Cu2O(100) model of Cu native oxide with 5.6 bridging OH nm⁻² compared with amorphous SiO2 with 4.1 OH nm⁻², initial uptake of (cyclopentadienyl)trimethoxohafnium with no inhibitor, precursor pressure of 10 Pa by transition-state theory on rev-vdW-DF2//r2SCAN+rVV10 (no better than guessing on published processes) (remark: this method missed its lab check on sticking probabilities; first steps on ideal surfaces, not a film's selectivity; one patch of a glass that a learned potential made; the slab has a lower form; this approach missed its lab check on selectivity) => base-10 logarithm of the oxidized-Cu-to-SiO2 uptake rate ratio at 150 °C -0.1, base-10 logarithm of the oxidized-Cu-to-SiO2 uptake rate ratio at 250 °C -0.6, base-10 logarithm of the oxidized-Cu-to-SiO2 uptake rate ratio at 350 °C -0.5